Computed values

We ran DFT (r2SCAN) on La2Ni3ZnSi4 [P-4m2] and found that its formation enthalpy is -0.74 eV per atom.